At the LDA level, W2SeTe3 (space group P3m1) shows a total energy with respect to the Imm2 configuration with 36% unlike-atom pairs of 3.067 meV/atom.